beryllium dichloride in Ia-3d, cubic | DFT-r2SCAN | theoretical band-gap energy: 6.88 eV
CsMnF4 in Pmma, orthorhombic | r2SCAN+U | net magnetization: 0.00 μ_B/atom
Na3BiO4 in P2/c, monoclinic | DFT-r2SCAN | bulk elastic modulus: 69 GPa
BaLaTe4 in P4/nbm, tetragonal | DFT-PBE | E_f: -1.20 eV atom⁻¹
AgSc2AsTe2 in P-3m1, trigonal | DFT-r2SCAN | shear modulus G: 24 GPa | Young's modulus: 63 GPa
NaAlSiS4 in I-4 | DFT-PBE | cell volume per atom: 24.3 Å³/atom
elpasolite Cs2NaNpCl6 | r2SCAN+rVV10 (remark: the magnetic order is undecided) | max. atomic moment: 3.65 Bohr magnetons | saturation magnetization: 0.15 T | energy advantage of parallel spin alignment over the best alternative arrangement: 0.0 meV per magnetic atom
ScNbNi2Sn2 in R3m, rhombohedral | DFT-r2SCAN | cell volume per atom: 18.3 Å³/atom
LaReN3 in R-3c, rhombohedral | DFT-r2SCAN | bulk elastic modulus: 267 GPa
YScGe in P4/nmm, tetragonal | DFT-PBE | net magnetization: 0.00 μ_B/atom
KSrTaO4 in Cmcm, orthorhombic | DFT-HSE06 | E_f: -2.78 eV atom⁻¹
Na5MgSiP in P-6m2 | LAK | E_f: -0.25 eV atom⁻¹
Mn2Cl5 in C2/c, monoclinic | DFT-r2SCAN | ρ: 2.89 g/cm3 | signed distance to the hull of all other phases (positive above): 68 meV/atom | cohesive energy E_c: 3.25 eV atom⁻¹
CsRbNi2F6 in Fm-3m, cubic | DFT-HSE06 | E_f: -2.62 eV atom⁻¹
L12 TiRh3 | DFT-r2SCAN | ρ: 10.62 g/cm3 | signed distance to the hull of all other phases (positive above): -58 meV/atom | cohesive energy E_c: 5.92 eV atom⁻¹ | electronic DOS g(E_F): 0.83 per eV per atom; vs observed: density = 10.51 g/cm³
CoNiH2 in R-3m, rhombohedral | DFT-r2SCAN | E_f: 0.06 eV atom⁻¹
BaRh3Bi2 in P6/mmm | DFT-r2SCAN | E_f: -0.30 eV atom⁻¹
EuSiF6 in P4_2/mcm, tetragonal | DFT-r2SCAN | E_f: -3.72 eV atom⁻¹
V2O2F in C2/m, monoclinic | r2SCAN+rVV10 | net magnetization: 0.00 μ_B/atom
PbIBr in Pnma | DFT-PBE | cell volume per atom: 46.4 Å³/atom
KMo4O12 in C2/m, monoclinic, spin-paired calculation | r2SCAN+rVV10 | cell volume per atom: 13.8 Å³/atom
GdNbN2 in P6_3/mmc, hexagonal | DFT-PBE | net magnetization: 0.00 μ_B/atom
Ir2Zn3Sn in Cmcm, orthorhombic | DFT-r2SCAN | shear modulus G: 53 GPa | Young's modulus: 134 GPa
Sc3Cu4Ge4 in Immm, orthorhombic | DFT-r2SCAN | ρ: 6.52 g/cm3 | signed distance to the hull of all other phases (positive above): -35 meV/atom | cohesive energy E_c: 4.54 eV atom⁻¹ | electronic DOS g(E_F): 0.20 per eV per atom